1. Zr2VCN2 (No. 44): HSE06 mean atomic volume 11.1 Å3/atom
2. Pt5PdCo2 (No. 139), +2.4% axial strain in the [001] direction: PBEsol min. optical phonon freq. at Γ (imag. as negative) 56.24 cm-1
3. zinc peroxide (No. 205), (001) biaxial strain, ε = +2%: TASK calculated minimum direct band gap 3.743 eV
4. Zr2TiS2Se4 (No. 12): HSE06+D3(BJ) calculated bandgap 0.85 eV
5. SnPbSeTe (No. 166): HISS calculated minimum direct band gap 0.418 eV
6. Ti3Ir2Si3 (P-62m): HSE06 (remark: doubtful: it includes the strain energy of another functional's geometry) enthalpy of formation -0.84 eV per atom
7. AuMo (No. 59): rMS-RPBEl enthalpy of formation 0.16 eV per atom
8. Al3InAs2Sb2 (No. 160): LDA mean atomic volume 26.6 Å3/atom
9. HfNiAl5 (P4/mmm): HSE06 calculated bandgap 0.00 eV
10. BeCs4Sb2 (No. 166): PBEsol calculated minimum direct band gap 1.329 eV
11. aluminium niobate (No. 65): mBEEF enthalpy of formation -3.04 eV per atom
12. TiMoS2Te2 (P3m1): rVV10 mean atomic volume 23.1 Å3/atom
13. Hg4SSe2Te (No. 65): r2SCAN enthalpy of formation -0.07 eV per atom
14. SiGe9 (No. 119): HSE06 (remark: without LO-TO splitting) ω_max(Γ) 403 cm-1
15. Ge3S4Te2 (P3m1), on the lattice of Sn3S4Te2: r2SCAN+rVV10 mean nearest-neighbor separation 2.606 angstrom
16. AgScTe2 (No. 113): MS-B86bl mean atomic volume 26.8 Å3/atom
17. TiZrHfN3 (No. 156): PET-OMat-S (machine-learned potential) C44 168.3 GPa, Poisson's ratio from the Hill-averaged bulk and shear moduli 0.254, polycrystalline longitudinal elastic wave velocity v_l 6.986 km s⁻¹, polycrystalline transverse sound velocity 4.013 km s⁻¹, θ_D from elastic constants 593.5 K
18. Al2Mo (No. 10): PET-MAD-S 1.6 (machine-learned potential) enthalpy of formation -0.12 eV per atom
19. Ta4Ti2ZrHfGe4 (No. 38): r2SCAN lattice parameter a 5.416 angstrom, unit-cell parameter b 5.416 angstrom, unit-cell edge length c 14.55 angstrom, ρ_calc 10.74 g/cm^3, mean nearest-neighbor separation 2.712 angstrom, shortest Ge–X distance (X in the first shell) 2.694 angstrom
20. GaCo3Sc2 (No. 166), -1% axial strain in the [1-100] direction: HSE06 calculated bandgap 0.00 eV
21. SrSiAs2 (No. 122): r2SCAN mean atomic volume 25.5 Å3/atom
22. Gd2BiO2 (I4/mmm), +2% biaxial strain in the (001) plane: BLYP+U DOS within ~0.2 eV of E_F 0.138 states/eV per atom, electron spin polarization in an energy window around E_F -0.88 %, largest on-site spin moment 6.849 Bohr magnetons
23. sodium zinc antimonide (No. 186): r2SCAN (remark: doubtful: it includes the strain energy of another functional's geometry) enthalpy of formation -0.41 eV per atom
24. Co4P4SeS3 (R3), +2.4% biaxial strain in the (10-10) plane, other dimensions held: r2SCAN calculated minimum direct band gap 1.480 eV
25. BiLi3Se3S (No. 8): PBEsol min. optical phonon freq. at Γ (imag. as negative) 35.00 cm-1
26. SnHfO (No. 156): HSE06 (remark: doubtful: it includes the strain energy of another functional's geometry) enthalpy of formation -1.54 eV per atom
27. La2CdCuSi2 (P-6m2): HSE06 enthalpy of formation -0.60 eV per atom
28. NiIrW2 (No. 25), +1.5% axial strain in the [100] direction: r2SCAN mean atomic volume 14.2 Å3/atom
29. CsFr3Br4I4 (No. 38): PET-MAD-S 1.6 (machine-learned potential) mean atomic volume 49.1 Å3/atom
30. In2Zn2MgO6 (No. 160), (11-20) biaxial strain, ε = -2%: HISS calculated bandgap 3.32 eV
31. Hf2TiNbN4 (P2/m): MACE-MPA-0 (machine-learned potential) arithmetic mean of the Voigt and Reuss shear moduli 119.9 GPa, Young's modulus (Voigt–Reuss–Hill average) 313.3 GPa, Poisson's ratio from the Hill-averaged bulk and shear moduli 0.307, polycrystalline longitudinal elastic wave velocity v_l 6.423 km s⁻¹, polycrystalline transverse sound velocity 3.390 km s⁻¹, θ_D from elastic constants 507.0 K
32. CsK2ScP2O8 (P-3m1), -1.2% uniaxial strain along [11-20]: PBEsol (remark: without LO-TO splitting) ω_max(Γ) 1140 cm-1